## MoCuAl (space group P4/nmm)
r2SCAN meta-GGA results
phonon-limited basal-plane resistivity at room temperature: 16.89 μΩ·cm
c-axis electron-phonon resistivity at room temperature: 68.11 μΩ·cm
e-ph coupling constant: 0.325
electron mean free path at room temperature: 8.624 nm

## Nb₂Ti₂CN₂ (space group Imm2)
vdW-DF2 results
heat of formation: -1.1 eV atom⁻¹

## ZnIn₂S₂Te₂ (space group P1)
r2SCAN meta-GGA results
static εr: 11

## Ag₂NaInI₄ (space group P2/m), at the lattice parameters of K₂NaInI₄
r2SCAN meta-GGA results
average nearest-neighbor distance: 3.292 Å
average Ag-site bond length (6 nearest neighbors): 3.317 Å

## Ba4Zn2Bi3P (space group Cm)
r2SCAN meta-GGA results
V/N: 36 Å³/atom

## ordered La₃As₁.₅P₀.₅ (space group Cm), +1.5% uniaxial strain parallel to [100]
r2SCAN meta-GGA results
first-shell P bond distance (max.): 3.054 Å

## CdSnAsSb (space group I2₁2₁2₁)
PET-OMAD-S (machine-learned potential) results
V/N: 31 Å³/atom

## BaCa₂P₂ (space group P-3m1), +3% uniaxial strain parallel to [11-20]
GGA-PBEsol results
strain energy per atom: 4.263 meV/atom
uniaxial normal stress (compression negative): 1.544 GPa

## ordered HfPtZn₀.₇₅Hg₀.₂₅ (space group P-1)
MACE-MPA-0 (machine-learned potential) results
elastic-constant Debye temperature TD: 252.5 K

## In3P2Sb (space group P-4m2)
WC results
remark: doubtful: it includes the strain energy of another functional's geometry
heat of formation: -0.1 eV atom⁻¹

## LiLu₂RuO₆ (space group P2₁/c), -0.8% uniaxial strain parallel to [010]
GGA-PBEsol results
largest on-site spin moment: 1.618 μ_B
strain energy per atom: 0.360 meV/atom
uniaxial normal stress (compression negative): -1.331 GPa

## Cu₃Sc₂AlO₆ (space group C2/m)
GGA-PBEsol results
mean high-frequency relative permittivity: 6.046
polarization-averaged long-wavelength refractive index: 2.459

## HgSiN2 (space group I-42d)
r2SCAN meta-GGA results
density: 8.718 g/cm^3
average nearest-neighbor distance: 1.896 Å
lattice parameter along the a axis: 4.854 Å
c-axis lattice parameter: 8.301 Å
average Hg-site bond length (4 nearest neighbors): 2.347 Å

## SrAl2HfO6 (space group R3)
r2SCAN meta-GGA results
conduction-band effective mass: 1.22 m0

## Ba₂AgAs (space group Fm-3m)
r2SCAN meta-GGA results
conduction-band effective mass: 0.15 m0

## ordered Sr₀.₅Ca₀.₅Se₂ (space group C2)
r2SCAN meta-GGA results
V/N: 28 Å³/atom